When Cs4PdPtH4 [Cmmm] is calculated with DD-PBE0, the computed band gap is 2.46 eV.

When Ba2LuPO6 [Fm-3m] (under biaxial strain of -0.8% in the (001) plane) is calculated with optPBE-vdW, the lowest optical phonon at the zone centre (negative if imaginary) is 135.1 cm⁻¹.

When Sc4SnO8 [C2/m] is calculated with PBEsol, the hole mass (harmonic mean over directions) is 3.850 m_e, the shear modulus (Hill average) is 42.73 GPa, the Young's modulus (Hill average) is 114.1 GPa, the Poisson's ratio (Hill average) is 0.335 and the longitudinal speed of sound in a polycrystal is 6.524 km/s.

We ran HSE06+D3 on ZnSe [P6_222] and found that its computed band gap is 1.72 eV. In the lab, ZnSe (F-43m) shows a band gap of 2.71 eV (298 K).

We ran MS1 on MgRh2O6 [P-31m] and found that its density of states within about 0.2 eV of the Fermi level is 0.830 states/eV per atom.

We ran PBEsol on Sr6AsN [C2/m] (-3% uniaxial deformation along [100], cell otherwise fixed) and found that its lowest optical phonon at the zone centre (negative if imaginary) is 51.30 cm⁻¹.

When B4CO4 [I-4] is calculated with HISS, the computed band gap is 8.01 eV.

When Ga3AlSb2As2 [Fmm2] is calculated with PBEsol, the shear modulus (Hill average) is 34.92 GPa, the Young's modulus (Hill average) is 87.60 GPa, the Poisson's ratio (Hill average) is 0.254, the Vickers hardness (empirical estimate) is 5.273 GPa, the longitudinal speed of sound in a polycrystal is 4.559 km/s and the transverse speed of sound in a polycrystal is 2.617 km/s.

When CsOsF6 [R-3m] is calculated with HSE06 (remark: without LO-TO splitting), the highest zone-center phonon frequency is 693 cm-1.

We ran SCAN+rVV10 on Ti3Bi [Pm-3n] and found that its formation energy is -0.24 eV/atom.

We ran r2SCAN on Hg2BC2 [I4/mmm] and found that its density of states within about 0.2 eV of the Fermi level is 0.203 states/eV per atom.

When WMoNi2 [Pm] is calculated with PBEsol, the volume is 12.8 Å³/atom.

When KNaCd2Bi2 [P4mm] is calculated with PBEsol (remark: without LO-TO splitting), the highest zone-center phonon frequency is 134 cm-1.

When SrNi3ZnAl [P2/m] is calculated with r2SCAN, the electron-phonon coupling constant λ is 0.294 and the electrons' mean free path at 300 K is 7.880 nm.

When AlGa3P4 [P3m1] (+3.6% [0001]/[1-100] shear strain) is calculated with PBEsol (remark: without LO-TO splitting), the highest zone-center phonon frequency is 442 cm-1.

When BeZnTe2 [P3m1] is calculated with PBEsol on HSE06 bands + spin-orbit coupling, the electron mobility at 300 K (mean over directions) is 102.8 cm²/(V s), the electron mobility at 300 K (in the basal plane) is 106.2 cm²/(V s), the electron mobility at 300 K (along c) is 96.00 cm²/(V s), the hole mobility at 300 K (mean over directions) is 294.2 cm²/(V s), the hole mobility at 300 K (in the basal plane) is 369.0 cm²/(V s) and the hole mobility at 300 K (along c) is 144.7 cm²/(V s).